DFT-PBEsol predicts that HfO₄Zr in P2₁/c, #14 has a density of 7.336 g/cc, a ⟨dNN⟩ of 2.088 Å, a lattice parameter a of 5.816 Å, a b-axis length of 4.840 Å, a length of lattice vector c of 5.816 Å and a conventional unit-cell parameter β of 112.7 deg.

rev-vdW-DF2 predicts that NbS₄W in P6̄m2, #187 has a density of states within about 0.2 eV of the Fermi energy of 0.433 states/eV per atom.

rev-vdW-DF2 gives Bi₃GeSbTe₇ in P3m1, #156 an electron band mass of 0.11 m0.

CHGNet 0.3.0 (machine-learned potential) predicts that GaAlP2 in P-4m2 has a bulk elastic modulus of 74 GPa.

PET-OMAD-S (machine-learned potential) predicts that S₂SbScTe in Imm2, #44 has a ΔEf of -0.69 eV per atom.

rev-vdW-DF2 gives CGe₂Pb₂Sn in P3m1, #156 a density of 7.541 g/cc, a ⟨dNN⟩ of 2.548 Å, a lattice parameter a of 3.653 Å, a length of lattice vector c of 13.16 Å and an avg. 1NN shell distance (Pb site) of 2.778 Å.

PET-OMAD-S (machine-learned potential) gives O₄TiZr in Cmmm, #65 (+3% shear deformation between [100] and [010]) a min. optical phonon freq. at Γ (imag. as negative) of -177.5 cm^-1.

vdW-DF-cx predicts that S₁₀Ta₃V in P4mm, #99 (at p = 2 GPa) has a magnetic moment per atom of 0.04 Bohr magnetons per atom.

DFT-PBE predicts that Br₆K₂Se in Fm3̄m, #225 (under uniaxial strain of +0.5% in the [110] direction) (remark: doubtful) has a harmonic average of the effective mass of holes over crystal directions of 1.172 m0.

PET-MAD-S 1.6 (machine-learned potential) gives Hg₃Sb₂ in Pn3̄m, #224 a V/N of 32.1 Å³ per atom.

r2SCAN+rVV10 gives Al₄B₄N₇P in Pmm2, #25 an electron band mass of 0.58 m0.

PET-MAD-S 1.6 (machine-learned potential) predicts that CdO₂Zn in P4̄m2, #115 has a min. optical phonon freq. at Γ (imag. as negative) of 101.3 cm^-1.

MACE-MPA-0 (machine-learned potential) gives C₃GeSi₄ in Cm, #8 (under uniaxial strain of -0.75% in the [010] direction) an energy difference ΔE with respect to the unstrained lattice of 0.516 meV per atom and a σ (uniaxial, tension positive) of -1.704 GPa.

MACE-MPA-0 (machine-learned potential) predicts that Se₂Si in I4̄2d, #122 has a min. optical phonon freq. at Γ (imag. as negative) of 58.98 cm^-1.

DFT-PBE gives GaAl3O6 in R3 (-1.2% biaxial strain in the (0001) plane) an electron band mass of 0.38 m0.

AM05 gives famatinite Cu₃S₄Sb a density of states within about 0.2 eV of the Fermi energy of 0.240 states/eV per atom.

DFT-r2SCAN gives BaIn2 in P4/nmm (-4.5% uniaxial strain along [110], other dimensions held) a min. optical phonon freq. at Γ (imag. as negative) of 50.16 cm^-1.

Experiment gives HfO2 (phase not stated) a band gap of 5.8 eV. HSE06@PBE predicts that c-HfO₂ has a calculated energy gap of 5.64 eV.

DFT-PBEsol gives Ga2AsCl in Pmn21 (+2% biaxial strain in the (001) plane) (remark: doubtful) an electron band mass of 0.22 m0.

DFT-HSE06 gives O₆Pb₂SnTi in Fm3̄m, #225 (at p = 6 GPa) a calculated energy gap of 4.30 eV.

DFT-PBEsol gives BiGaPt₂ in Pmmn, #59 (-2% isotropic strain within the (001) plane) a V/N of 19.3 Å³ per atom.

GFN1-xTB (tight binding) predicts that C₅GeSi₄ in R3m, #160 (constrained to the SnSi₄C₅ lattice) has a calculated minimum direct band gap of 3.153 eV.

DFT-PBE predicts that CuGaInO₄ in Imma, #74 has a V/N of 12.0 Å³ per atom.

DFT-PBEsol predicts that Ti2SiO6 in C2 (-2% uniaxial strain along [001]) (remark: doubtful) has a harmonic average of the effective mass of holes over crystal directions of 2.132 m0.